scattering in proportion to the density of states in r2SCAN predicts that DyGa₃Ge₃ (space group R3) (temperature: 300, doping: 21) has a S (n-type, 10²¹ cm⁻³, 300 K, 1/τ ∝ DOS) of -24 μV/K.